According to r2SCAN, hexagonal CaLaAl(10-12) surface in P63/mmc has an electron work function of 3.13 eV.